First-principles data

[r2SCAN] monoclinic NaNb13O33 (C2/m, monoclinic): ΔEf = -2.87 eV/atom
[r2SCAN+U shifted to the HSE06 gap] rhombohedral Rb2CoMnCl6 (R-3m, rhombohedral): optical absorption edge at 10 μm⁻¹ (direct transitions only) = 4.70 eV, direct absorption coefficient at 589 nm = 0.00 per μm, theoretical maximum power conversion efficiency of a 0.5 μm thick solar cell from direct absorption = 0.0 %
[r2SCAN+rVV10] monoclinic RbSb3Se5 (P21/c, monoclinic): VB1–VB2 splitting = 0.00 eV
[r2SCAN] hexagonal Zr6NiSe2 (P-62m, hexagonal): mean Bader effective charge QB of Zr = 0.87 e, mean Bader effective charge QB of Ni = -1.95 e, mean Bader effective charge QB of Se = -1.64 e
[r2SCAN] rhombohedral Ni2PtGe4 (R-3m, rhombohedral): imaginary dielectric function ε2 (interband only) at 0.5 eV = 52, imaginary dielectric function ε2 (interband only) at 0.75 eV = 43, imaginary dielectric function ε2 (interband only) at 1 eV = 25, imaginary dielectric function ε2 (interband only) at 1.25 eV = 22, imaginary dielectric function ε2 (interband only) at 1.5 eV = 21, imaginary dielectric function ε2 (interband only) at 2 eV = 16
[HSE06] monoclinic Mg5CrSe6 (C2/m, monoclinic): theoretical min. direct gap = 1.75 eV
[r2SCAN] hexagonal BaLaPd4In2 (P-6m2, hexagonal): mean Bader effective charge QB of Ba = 1.25 e, mean Bader effective charge QB of La = 1.56 e, mean Bader effective charge QB of Pd = -0.83 e, mean Bader effective charge QB of In = 0.26 e
[HSE06] orthorhombic ordered Ge0.75Si0.25Te (Pmn21, orthorhombic): theoretical min. direct gap = 0.48 eV, theoretical band-gap energy (incl. SOC) = 0.36 eV, theoretical minimum direct band gap with spin-orbit coupling = 0.44 eV
[r2SCAN] Mg2IrZn2 (C2/c): g(EF) = 0.38 per eV per atom
[r2SCAN] orthorhombic BaPdPtGa5 (Imm2, orthorhombic): hyperbolic window width = 0.00 eV, avg. Im ε_inter for λ from 800 to 2500 nm = 41
[r2SCAN+rVV10] tetragonal Mg3InTe4 (I-42m, tetragonal): density of states at the Fermi energy including spin-orbit interaction = 0.43 per eV per atom
[r2SCAN] cubic Ce6Mg23P (Fm-3m, cubic): magnetisation μ0M = 0.12 T, spin polarisation at the Fermi level = 3 %